First-principles data

Calculations on a V_O complex with 2 N replacing 2 neighboring O, near the a-HfO₂/a-In₂O₃ interface (a-In₂O₃ side of interface 1, d = 0.6 Å) with TASK (remark: one site in one model; shallow levels aren't counted; the defect moves or rebonds away from this site; includes a wider rearrangement of the stack) yield a thermodynamically stable charge state with EF at the valence band maximum of amorphous In₂O₃ of 3 e and a defect charge state with the Fermi level at the conduction band edge of amorphous In₂O₃ of 1 e.